Computed values

Ti2TaVO8 (space group Imm2) by TASK → calculated band-gap energy 0.0 eV
PdZn5, film, in (010) orientation,, thickness ≈ 12 Å, Mg substituted for the outermost Zn by DFT (PBEsol) (remark: doubtful) → mean density of states in a window of roughly ±0.2 eV centred on EF 0.305 states/eV per atom
In4GaAs2Sb3 (space group Imm2), (010) surface, t_film = 8.9 Å by DFT (PBEsol) → surface energy 0.5 J/m²
CaMgGe (space group P4/nmm), germanium-site arsenic, on 1 of 8 sublattice sites by TM (remark: doubtful) → net magnetic moment of the simulation cell (spin only) 0.199 μB, highest spin moment of any atom 0.008 μB
TlCdInBr6 (space group P312), (11-20) surface, t_film = 10.5 Å by HISS → IP 8.0 eV
SrCaIrRh3 (space group R3m) by DFT (LDA) → mean density of states in a window of roughly ±0.4 eV centred on EF 1.172 states/eV per atom
B19 TiPd (space group Pmma), (100) surface, 6.8 Å film by DFT (PBEsol) → electron work function 4.2 eV
Ti3Ru (space group Cmcm), ruthenium-site nickel, on 1 of 8 sublattice sites by optB86b-vdW → mean density of states in a window of roughly ±0.4 eV centred on EF 1.068 states/eV per atom
Li4Sn2SO5 (space group Cm) by DFT (PBEsol) → volume per atom 13 A^3/atom
hexagonal Mn3Ga, manganese-site zirconium, on 1 of 18 sublattice sites by DFT (PBEsol) (remark: not the ground state) → mean density of states in a window of roughly ±0.4 eV centred on EF 1.214 states/eV per atom, spin polarization around the Fermi energy 30.01 %, net magnetic moment of the simulation cell (spin only) 24.21 μB, highest spin moment of any atom 1.670 μB
Mg2RuPt9 (space group P4/mmm), neutral magnesium vacancy defect, 24-atom supercell, elemental reference states by DFT (r2SCAN) → defect formation enthalpy ΔHf 3.2 eV
PtNi2CuAl4 (space group P4mm), aluminum-site zinc (next to 6 Al and 8 Ni), on 1 of 16 sublattice sites by DFT (r2SCAN) → a-axis length 2.954 Å, c lattice constant 11.64 Å, mean dopant-site bond length (CN = 14) 2.681 Å, relative change in volume per atom -0.058 %
InAl2PSb2 (space group P3m1) by PET-MAD-S 1.6 (machine-learned potential) → compression modulus 55 GPa
In9GaSn2 (space group P4/mmm), neutral indium-on-tin antisite, supercell size: 24 atoms by r2SCAN+rVV10 → mean density of states in a window of roughly ±0.4 eV centred on EF 0.452 states/eV per atom
Pt14BiSi20 (space group P1), pair in the far arrangement by hybrid DFT (HSE06) (remark: doubtful: it includes the strain energy of another functional's geometry) → E_int of the pair (< 0 for attraction) -0.119 eV
BaHgAsF (space group P4/nmm) by hybrid DFT (HSE06) → calculated band-gap energy 0.0 eV